First-principles data

| Compound | Space group | Method | Remark | Energy relative to the P$\bar{6}$2m ordering [meV per atom] |
|---|---|---|---|---|
| NbMoC$_{2}$ | P$\bar{6}$m2, #187 | HSE06 | doubtful: it includes the strain energy of another functional's geometry | -16.34 |